At the RPBE + defect scattering theory level, germanium on the silicon site in RhSi (rhodium silicide) (#62) (remark: not checked against measurements; only the initial slope, as a whole at.% may add far less) shows a direction-averaged residual resistivity per atomic percent in the dilute limit of 9.35 μΩ cm per at.%.
At the PBE0-D3(BJ)//ωB97X-D3(BJ) level, the gas-phase dissociative ionization e⁻ + Ru(allyl)I(CO)3 → Ru(allyl)I(CO)2⁺ + CO + 2 e⁻ (remark: not checked against measurements) shows a thermodynamic threshold energy at 0 K of 9.32 eV.
At the HSE level, interstitial Cr in ZrO2 (P42/nmc) (remark: a lower state may be missing; less sure for a partly filled d or f shell; an unsure finite-size correction; a charge may not be stable; the host's gap may be too narrow; this method missed its lab check) shows a trap level Et − Ev (5+/4+) of 1.38 eV and a trap depth Ec − Et (5+/4+) of 4.35 eV.
According to rev-vdW-DF2, CCCCC* dissociation into CCC* and C2* on Ir(211) (remark: not checked against measurements) has a reaction energy for separately adsorbed reactants and products of -0.67 eV.
According to r²SCAN+rVV10, MgCp2 adsorbed on hydroxylated bixbyite Y2O3(111), with 3.1 bridging OH per nm² (molecular adsorbate, areal density 0.52 nm⁻²) (remark: partly dissociated, with a bond stretched by over 18%) has a q_ads (Bader, net) of 0.00 e and a vacuum level shift upon adsorption of 0.56 eV.
At the optB88-vdW//rev-vdW-DF2 level, SiCl adsorbed on Si-terminated C54-TiSi2(111) (remark: the same calculation in rev-vdW-DF2 missed its lab check) shows a formation energy (gas-phase references: SiH₄, HCl, H₂) of -0.89 eV.
At the transition-state theory on HSE06-D3(BJ)//r²SCAN+rVV10 level, the etch step (*O)3Si(CH3) + HF(g) + H2O(g) → (*O)2SiF(CH3) + *OH + H2O(g) (HF breaking the Si-O back bond, with H2O as the proton's relay) on amorphous SiO₂ functionalized with Si-CH₃ at 4.1 groups per nm² (Si center with bond distances of 1.61, 1.64 and 1.66 Å to O and 1.84 Å to C before reaction, 1.66 Å bond cleaved, 1.45 nm² simulation cell) (remark: r2SCAN+rVV10 missed its lab check on barriers; may include the release of crowding strain; one patch of a glass that a learned potential made; one site of one small amorphous model) shows a log₁₀[k(25 °C)/s⁻¹] for reaction from the adsorbed complex of -8.3, a log₁₀[k(250 °C)/s⁻¹] for reaction from the adsorbed complex of -0.4 and a log₁₀[k(600 °C)/s⁻¹] for reaction from the adsorbed complex of 3.8.
According to ωB97M-V/SMD//B3LYP-D4, the aqueous cleavage of the Si-Si bond of SiH2(OH)-SiH2SiH3 (a cluster model of silicon) by HF2⁻ (3 further explicit waters, etchant at 1 mol/L, associative path) (remark: this method missed its lab check) has a ΔE_elec of the reactant complex vs. separated reactants of -37.0 kJ/mol, an electronic energy of TS1 (Si–F bond formation) relative to the isolated reactants of -11.4 kJ/mol, an Eel(INT1, adduct) − Eel(separated reactants) of -30.7 kJ/mol, an electronic energy of transition state 2, where the silicon–silicon bond breaks, relative to infinitely separated reactants of -8.2 kJ/mol, a relative electronic energy of the second intermediate (bond cleaved, new group at the center, separated reactants set to zero) of -22.3 kJ/mol and an electronic energy change from the separate reactants to transition state 3 (2 hydrogen transfers) of -1.3 kJ/mol.
According to r²SCAN+rVV10, the reaction SiMe2(NMe2)2 → SiMe2(NMe2)* + NMe2* (dissociative adsorption) on clean (0001) surface of the α polymorph of Al₂O₃ (lateral cell area of 1.37 nm²) has a R(Si-O) in the transition-state geometry, new bond of 2.21 Å, a R(N-Al) in the transition-state geometry, new bond of 1.91 Å, a R(Si-N) in the transition-state geometry, bond broken of 1.95 Å and a lower bound on ν‡ (imaginary mode, absolute value) of 163 cm-1.
At the ωB97X-D3(BJ) level, the gas-phase insertion SiH2I2 + SiCl2 → SiH2ISiCl2I shows a Hirshfeld charge on the less positive Si at the reaction site in the product of 0.19 e and a Hirshfeld charge on the more positive Si at the reaction site in the product of 0.20 e.
At the HSE06 on r²SCAN+rVV10 geometries level, (Y, Sc)-codoped HfO₂ in the antipolar Pbca structure (6.25% and 6.25% cation substitution, respectively, with compensating vacancies at 3.12% of O sites) (σ = 0, single SQS configuration, Hf₂₈Y₂Sc₂O₆₂) (remark: not checked against measurements) shows a highest occupied level relative to that of the polar Pca2_1 phase, aligned at the anions of -0.12 eV and a conduction band edge relative to that of the polar Pca21 phase, with levels aligned at the anions of 0.28 eV.
At the r²SCAN + Boltzmann transport level, CsCl-type RuAl(110) with one Si adatom per surface cell (surface cell area 101 Å²) (remark: this method missed its lab check on pure metals) shows a surface diffuseness 1 − p (0 = fully specular) of 0.548, a ⟨Δρ·d⟩ per surface, average over current directions, thick film of 5.98 μΩ cm nm, a thickness-normalized surface resistivity contribution, Δρ·t per surface, thick film, [001] current direction of 1.98 μΩ cm nm, a thickness-normalized surface resistivity contribution, Δρ·t per surface, thick film, [11̄0] current direction of 9.97 μΩ cm nm, a defect cross-section for diffuse scattering of 13.8 Å² and a Δ(ρd) at 1 defect/nm², relative to the clean surface of 1.50 μΩ cm nm.